DFT results

At the r²SCAN level, BiPt6Mg (No. 123) shows a Pt 5d PDOS at E_F (states/eV/Pt atom) of 0.63, a Bi 6s PDOS at E_F (states/eV/Bi atom) of 0.001 and a Bi 6p PDOS at E_F (states/eV/Bi atom) of 0.060.
According to r²SCAN, Sr2Pt4ZnAl3 (P-4m2) has a zz component of the Sr electric-field-gradient tensor in its principal axis system of -1.55 ×10²¹ V/m², an electric field gradient asymmetry η at the strontium nucleus of 0.68, a size of the Sr NMR quadrupolar coupling C_Q of 11.4 MHz, a max. NQR freq. (Sr) of 1.83 MHz, a zz component of the Zn electric-field-gradient tensor in its principal axis system of 3.42 ×10²¹ V/m² and an electric field gradient asymmetry η at the zinc nucleus of 0.00.
At the HSE06 level, IrAgS2 (No. 166) shows a calculated minimum direct band gap of 2.14 eV, a calculated band gap including spin-orbit coupling of 1.85 eV and a calculated E_g^dir (with SOC) of 2.13 eV.
At the r²SCAN level, Sn6CuTi10 (No. 162) shows a zz component of the Cu electric-field-gradient tensor in its principal axis system of 1.37 ×10²¹ V/m², an electric field gradient asymmetry η at the copper nucleus of 0.80, a size of the Cu NMR quadrupolar coupling C_Q of 7.27 MHz, a max. NQR freq. (Cu) of 4.01 MHz, a zz component of the Sn electric-field-gradient tensor in its principal axis system of 11.5 ×10²¹ V/m² and an electric field gradient asymmetry η at the tin nucleus of 0.71.
At the r²SCAN level, Cu3Pt4Ni2 (No. 12) shows a maximum ρλ over the transport axes of 15.4 ×10⁻¹⁶ Ω m² and a current spin polarisation P of 56 %.
At the r²SCAN level, TaSc2 (No. 12) shows an average Bader volume of Sc of 15.1 Å³ and an average Bader volume of Ta of 35.0 Å³.
Experimentally, FeSO4 (Cmcm) has an ordered moment of 4.1 μB (orthorhombic, for Fe, 4.2 K). According to HSE06, alpha-iron(II) sulphate has a maximum absolute local magnetic moment on Fe (atomic-sphere integration) of 3.46 μ_B.
According to r²SCAN, SrMgPdSn2 (I-4m2) has a Pd 4d orbital occupancy per atom of 9.5, a Pd 4d-band center vs. E_F (occupied states) of -2.69 eV, a Sn 5s orbital occupancy per atom of 1.6, a Sn 5s-band center vs. E_F (occupied states) of -7.41 eV, a Sn 5p orbital occupancy per atom of 3.5 and a Sn 5p-band center vs. E_F (occupied states) of -2.19 eV.
According to r²SCAN, Pt12Mn3Cr (No. 123) has a magnetisation μ_0M of 0.82 T and a spin polarization at the Fermi level of 28 %.
According to r2SCAN+rVV10, AgCd2GaSe4 (Pm) has an Ag 4d PDOS at E_F (states/eV/Ag atom) of 0.083, a Cd 4d PDOS at E_F (states/eV/Cd atom) of 0.002, a Ga 4s PDOS at E_F (states/eV/Ga atom) of 0.019, a Ga 4p PDOS at E_F (states/eV/Ga atom) of 0.010 and a Se 4p PDOS at E_F (states/eV/Se atom) of 0.075.
At the r²SCAN level, V2RuGe (Ama2) shows an average V Bader charge of 0.81 e, an average Ru Bader charge of -0.89 e and an average Ge Bader charge of -0.73 e.
According to r2SCAN+rVV10, VSe2 (vanadium(IV) selenide) (No. 187) has an effective density of states for holes at T = 300 K of 4.2e+19 cm^-3, a ΔE to next VB (same spin) of 0.00 eV and an energy offset to the valence-band maximum of the other spin channel of 0.03 eV.
According to r²SCAN, SnPd7Se2 (No. 139) has a zz component of the Sn electric-field-gradient tensor in its principal axis system of -3.55 ×10²¹ V/m², an electric field gradient asymmetry η at the tin nucleus of 0.00, a zz component of the Se electric-field-gradient tensor in its principal axis system of 4.14 ×10²¹ V/m² and an electric field gradient asymmetry η at the selenium nucleus of 0.00.
At the r2SCAN+U level, NiRb2F4 (No. 139) shows a bulk-to-shear modulus ratio of 2.19, a v_l of 4.19 km s⁻¹, a speed of sound (transverse waves) of 2.23 km s⁻¹, a mean sound speed of 2.49 km s⁻¹, a Debye temperature θ_D of 292 K and a minimal lattice thermal conductivity (k_min) of 0.75 W/m-K.
At the r2SCAN+U+rVV10 level, VHgSbCl6 (No. 149) shows a fully spin-polarised energy range at the top of the valence band of 0.07 eV and an E_CBM(opposite spin) − E_CBM of 1.46 eV.
According to r²SCAN, Ga4ZnRh3La2 (No. 115) has a real dielectric function ε_1(633 nm) of -4.5 and an Im(ε) at 633 nm of 18.